First-principles data

Calculations on the reaction O-H* + Sn(tBu)(NMe2)3 → O-Sn(tBu)(NMe2)2* + HNMe2 (first ligand exchange) on α-cristobalite SiO2(101) terminated by 4.9 non-geminal single silanol groups per nm² (A = 1.63 nm² per surface cell) with r²SCAN+rVV10 (remark: this method missed its lab check on barriers; no saddle was found; the barrier from the intact adsorbed state is unknown) yield an activation barrier from the start of the path of 0.00 eV and a ΔE‡_overall, largest rise from any state to a subsequent one, desorption step included of 0.44 eV.
Calculations on the reaction Si2H6(g) → SiH3* + SiH3* (dissociative adsorption) at two neighbouring top atoms (bare Si and bare Si) on otherwise H-passivated Si(111) surface (A = 1.15 nm² per surface cell) with r²SCAN+rVV10 (remark: this method missed its lab check on barriers) yield a surface reaction barrier from the adsorbed reactant, E_act of 0.55 eV, an ETS − E(separated reactants) of 0.25 eV, a backward reaction barrier of 3.03 eV and an overall kinetic barrier (largest cumulative energy climb between any state and a later one) of 0.55 eV.